DFT results

We ran PBE0-D3(BJ) on r2SCAN+rVV10 geometries on the reaction Si-O + NH3 → Si-NH2 + H-O of one molecule with one Si-O bond in glassy MgSiO3 (at a single typical bond 1.62 Å long, where the attacked silicon has 4 Si–O bonds and the leaving oxygen has 1 O–Si and 3 O–Mg bonds, the reacting one at 80°, 128° and 139° to the others) (remark: barely checked against measurements; a learned potential made the glass; other bonds change too; probably about 0.2 eV too low, to judge by coupled cluster on molecules; the search is unsure in glasses with a metal; the highest of 3 saddles; counted from a lower form of the glass) and found that its transition-state energy relative to the gas-phase molecule and pristine glass is 2.49 eV.
When 4H-SiC (P63mc) with P on 1.56% of the Si sites (7.6×10²⁰ cm⁻³) (periodic array of neutral dopants, site beside 4 C (quasi-cubic), at the undoped r2SCAN lattice, site symmetry 3m, no spin-orbit coupling) is calculated with r2SCAN (remark: the same calculation in HSE06 missed its lab check; another form is close in energy, and other methods may prefer it), the EF relative to the VB edge is 2.853 eV, the m*e,opt is 0.442 m₀ and the unscreened Drude plasma energy is 1.54 eV.
When SiHSiH adsorbed on Ru(10-15) is calculated with r2SCAN+rVV10//rev-vdW-DF2 (remark: the same calculation in rev-vdW-DF2 missed its lab check; an adsorbate has partly split), the E_f (vs. SiH4(g), H2(g)) is -5.32 eV.
When Sb on Si's site next to Zn on Si's site in diamond cubic Si (Fd-3m) (charge 0, spin 1/2, about Cs symmetry, nucleus: Si with 4 Si at 2.36 to 2.37 Å, 2.36 Å from the atom with the most spin, mean of 2 alike) is calculated with HSE06 (remark: probably depends on the cell's size; the isotropic part lacks core polarization), the smallest-magnitude principal value of the ²⁹Si hyperfine tensor is -0.46 MHz, the intermediate-magnitude principal value of the ²⁹Si hyperfine tensor is -1.41 MHz and the ²⁹Si principal hyperfine coupling constant of largest magnitude is -15.7 MHz.
When Cu(H2O)4+ + C7H6N2 = Cu(C7H6N2)(H2O)2+ + 2 H2O (in water) (ligand, in any protonation state: benzimidazole) is calculated with ωB97M-V/SMD//B3LYP-D4 with no outer waters (remark: this method missed its lab check; the method's mean absolute error on like measurements is 8.1 log units), the log10 of the stability constant at 25 °C is 6.9 and the standard Gibbs free energy of reaction at 25 °C is -39.3 kJ mol⁻¹.
When a single H atom inserted into amorphous Pd78Cu6Si16 (zero-point energy omitted, average of the model structures) is calculated with RPBE on rescaled r2SCAN geometries (remark: the same calculation in r2SCAN missed its lab check on diffusion barriers; for H in metallic glasses such barriers are mostly above the measured ones; a learned potential made the glass), the permeation activation energy (per atom, referenced to gas-phase H2) is 0.23 eV.
We ran r2SCAN on an O atom (bonded to 2 In, 1 Ga and 1 Zn; 3.98 Å from the defect) at interstitial H (charge +1; as a hydroxyl; nearest metals Zn at 2.2 Å, In at 2.6 Å, Ga at 2.7 Å, In at 2.8 Å and Ga at 2.9 Å) in non-crystalline InGaZnO4 (remark: such values missed their lab check; a learned potential made the glass) and found that its ¹⁷O quadrupolar coupling constant C_Q is 3.05 MHz and its ηQ is 0.77.
We ran transition-state theory on HSE06-D3(BJ)//r2SCAN+rVV10 on the reaction O-H* + Si3H8 → O-SiH2(SiH3)* + SiH4 on methylated a-SiO2 slab modeling SiOCH, bearing 2.8 Si-CH3 groups and 1.4 OH groups per nm² (surface cell area 1.45 nm², p = 10 Pa) (remark: r2SCAN+rVV10 missed its lab check on sticking probabilities; one patch of a glass that a learned potential made; the slab may have a lower form; with estimated vibrations) and found that its log10 of the net turnover frequency in s⁻¹ at 150 °C, neglecting competing reactions is -14.3, its log10 of the net turnover frequency in s⁻¹ at 250 °C, neglecting competing reactions is -11.6, its log10 of the net turnover frequency in s⁻¹ at 350 °C, neglecting competing reactions is -9.8 and its log10 of the net turnover frequency in s⁻¹ at 450 °C, neglecting competing reactions is -8.5.
We ran ωB97M-V//r2SCAN+rVV10 on W(NtBu)2(NMe2)2 adsorbed on bare bixbyite In2O3(111) (coverage 0.56 × 10¹⁴ cm⁻², molecular state) (remark: not checked against measurements) and found that its adsorption energy E_ads (negative = exothermic) is -2.87 eV.
We ran RPBE//rev-vdW-DF2 on CH3Cl_ad → CH3_ad + Cl_ad on TiSi2(021) (C49 phase, Si termination, axes b > c > a) (remark: not checked against measurements) and found that its surface reaction energy ΔE, each adsorbate in its own cell is -1.84 eV.
We ran r2SCAN on o-HfO2 (Pca2₁, polar) (coherent (nucleation-free) switching with polar-spacer role reversal, (011) film, 0% biaxial strain) (remark: not checked against measurements) and found that its transition-state energy for polarization switching, relative to the initial polar state is 86.0 meV per formula unit and its ferroelectric polarization Ps along c, half of the total reversal 2P_s is 52.1 μC cm⁻².
When trimethylaluminium on clean In0.5Ga0.5As(110) (coverage 0.69 × 10¹⁴ cm⁻², molecular state) is calculated with RPA@PBEsol//r2SCAN+rVV10 (remark: not checked against measurements; the alloy is an ordered stand-in; counts from the monomer, though the vapour can be largely dimers), the adsorption energy E_ads (negative = exothermic) is -1.01 eV.
We ran PBE0-D3(BJ) on the gas-phase reaction Hf(nPr)(OMe)3 → HfH(OMe)3 + propene (remark: not checked against measurements) and found that its enthalpy of activation, ΔH‡, at T = 298 K for one step is 138.2 kJ mol⁻¹ and its entropy of activation at 298 K and 1 bar (one step) is -10 J/(mol K).
We ran PBEsol on vanadium- and nitrogen-doped tetragonal Hf0.5Zr0.5O2 (space group P42/nmc) with V on 12.5% of the cation sites and N on 6.25% of the anion sites (stress-free, Hf14Zr14V4O60N4 SQS supercell, one configuration) (remark: not checked against measurements; the tetragonal cell is distorted, and is tetragonal only on average) and found that its shortest pseudocubic lattice parameter is 5.037 Å, its middle pseudocubic lattice parameter is 5.043 Å and its longest pseudocubic lattice parameter is 5.219 Å.
When the reaction Si-O + HF → Si-F + H-O of one molecule with one Si-O bond in glassy Si4O5N2 (single typical site: bond length 1.62 Å, Si under attack with 4 O neighbors, departing O with 2 Si neighbors and a bond angle of 131°) is calculated with r2SCAN+rVV10 (remark: this method missed its lab check on reaction energies; a learned potential made the glass), the ΔE_rxn (vs. free molecule + empty glass, negative = favourable) is 0.18 eV.
We ran r2SCAN-D4//PBE0-D3(BJ) on the gas-phase reaction YCp3 + NH3 → YCp2(NH2) + CpH (remark: not checked against measurements; the saddle lies below the separated products; the barrier from the reactants' complex may be much higher) and found that its HTS − ΣH(separated reactants) at 298 K, one step is 46.2 kJ mol⁻¹.
When a C atom (in C3H5O2; bonded to 2 O and C) of reacted EtCOOH (split into C3H5O2 (on Zr) and H (on O)) on hydroxylated monoclinic ZrO2(-111), with 4.5 bridging OH per nm² (coverage 0.75 per nm²) is calculated with r2SCAN ΔSCF on r2SCAN+rVV10 geometries (remark: its lab check passed, but had no case like this; other products may be lower; less sure, as electrons probably drifted into a level that the hole pulls down), the C 1s binding energy (referenced to the vacuum level of the adsorbate-free surface, calibrated to one measured line) is 293.14 eV.
We ran r2SCAN ΔSCF on r2SCAN+rVV10 geometries on a surface W atom (bonded to 10 W, and to Cl and Mo of the adsorbate; 0.1 Å above the adsorbate-free surface's top heavy atom; one of 2 alike) beside reacted MoCl5 (split into Cl2Mo (on W) and 3 × Cl (on W)) on bare W(110) slab (adsorption density 0.88 nm⁻²) (remark: its lab check passed, but had no case like this; other products may be lower) and found that its EB(W 4f7/2) (EF = 0, calibrated to one experimental line) is 31.38 eV, its W 4f7/2 binding energy shift relative to the substrate peak is -0.01 eV, its W 4f7/2 BE shift from the substrate line (initial-state part only) is 0.14 eV and its final-state component of the W 4f7/2 CLS (referenced to the substrate line) is -0.15 eV.
We ran PBEsol + Boltzmann transport on atomically rough fcc Rh(100) (Rh adatoms on random lattice sites, θ = 0.75 ML) (averaged over 2 configurations, surface cell area 116 Å²) (remark: the same calculation in r2SCAN missed its lab check) and found that its surface diffuseness 1 − p (0 = fully specular) is 0.836 and its surface-scattering contribution to the resistivity–thickness product per surface, thick-film limit is 5.60 μΩ cm nm.
We ran ωB97M-V//ωB97X-D3(BJ) on gaseous Mg(allyl) (name: (allyl)magnesium) (remark: not checked against measurements) and found that its vertical ionization potential is 6.71 eV, its IE_ad is 6.52 eV, its electron affinity at the fixed neutral geometry is 0.91 eV, its EA_ad is 1.10 eV and its vertical detachment energy (VDE) of the anion is 1.70 eV.
We ran LC-ωPBE-D3(BJ)/SMD//B3LYP-D4 on the breaking of the Sc-O bond in a cluster model of Sc2O3, Sc(OH)2(H2O)-OSc(OH)2(H2O), on reaction with HF2⁻ in the aqueous phase (1 M etchant, 3 more waters treated explicitly, bond from the metal to the incoming group forms first) (remark: this method missed its lab check; includes the metal's uptake of water; the metal may hold too few waters; forms with a further bridge, which can be much lower, were left out) and found that its free-energy change from the separated reactants to the third intermediate at 25 °C (scissile bond intact, incoming non-water group coordinated to the metal) is -93.9 kJ mol⁻¹, its G(TS4) − G(separated reactants) for Sc-O cleavage at 25 °C is -72.3 kJ mol⁻¹ and its ΔG(separated reactants → product complex) at 25 °C is -77.2 kJ mol⁻¹.
When BH2I* dissociation to BH2* + I* at the (321) surface of molybdenum is calculated with rev-vdW-DF2 (remark: this method missed its lab check; no saddle was found on the path), the barrier along the proposed path, relative to the adsorbed reactant is 0.00 eV and the apparent barrier along the proposed path, referenced to the gas-phase reactant is -3.35 eV.
We ran RPBE on r2SCAN+rVV10 geometries on one Sn atom on free-standing monolayer 1H-MoSe2 with two neighbouring empty Se columns (remark: the same calculation in r2SCAN+rVV10 missed its lab check) and found that its depth of the deepest binding site below the free-atom energy (positive if bound) is 2.94 eV, its saddle-point energy for passing through, measured from the free-atom limit is -1.41 eV, its energy at the most stable site relative to an adatom on the pristine sheet is -2.35 eV and its energy of the penetration transition state referenced to the adatom on the pristine sheet is -0.83 eV.
We ran a collision-limit estimate on r2SCAN-D4//PBE0-D3(BJ) on the gas-phase reaction Bi(hmds)3 → Bi(hmds)2 + hmds (hmds: bis(trimethylsilyl)amido) (remark: not checked against measurements) and found that its upper-bound log10 k(p→∞) at 200 °C, with k in s⁻¹ is 1.4, its upper-bound log10 k(p→∞) at 300 °C, with k in s⁻¹ is 5.3 and its upper-bound log10 k(p→∞) at 400 °C, with k in s⁻¹ is 8.1.